Simulation summary

With r²SCAN+rVV10, we obtain for an undercoordinated C atom with three Si neighbours near the interface of 4H-SiC/SiO2 on the polar faces of the 4H-SiC (0.8 Å into the 4H-SiC from interface 2, the C face, (000-1), of 4H-SiC against SiO2, total charge 0, reaction: C-H + H2O → C-OH + H2) (remark: one path at one site in one model; not checked against measurements) a ΔETS relative to a lone neutral passivated DB and H2O gas of 5.69 eV and a product-state energy referenced to the isolated neutral passivated defect and gaseous H2O of 2.04 eV.